Computed values

[r²SCAN] CsLaO2 [#194]: calculated E_gap = 3.36 eV
[revPBE0] K2RuZnC6N6 [#225]: calculated E_gap = 5.88 eV
[HSE] CaRhAl [#189]: calculated E_gap = 0.00 eV
[evGW0@r2SCAN] Sn4GeS4Se6 [#156]: calculated E_gap = 0.82 eV
[HSE] W3MoSe2Te6 [#156]: calculated E_gap = 0.60 eV
[r²SCAN] K2AgRhH6 [#164], on the lattice of Rb2AgRhH6: calculated E_gap = 2.49 eV
[M11] wurtzite beryllium selenide: calculated E_gap = 8.22 eV; vs experimental value: BeSe (F-43m): band gap = 4.2 eV
[HISS] TaV2N [C2/m]: calculated E_gap = 0.00 eV
[DFT-LDA] Al2PAs [P3m1]: calculated E_gap = 1.60 eV
[evGW0@PBEsol] Mg2SeTe [#160]: calculated E_gap = 3.20 eV
[rev-vdW-DF2] MgCdO2 [#166]: calculated E_gap = 1.37 eV
[GGA-PBEsol] half-Heusler TiIrAs [F-43m], at 2 GPa: calculated E_gap = 0.89 eV
[WC] ZrTiAg2In2 [P-4m2]: calculated E_gap = 0.00 eV
[HISS] RuRh2 [#164]: calculated E_gap = 0.00 eV
[vdW-DF3-opt1] La2IrNi2 [#71]: calculated E_gap = 0.00 eV
[r2SCAN+rVV10] Ti4SnGeAs2Te4 [I-42m], at 6 GPa: calculated E_gap = 0.00 eV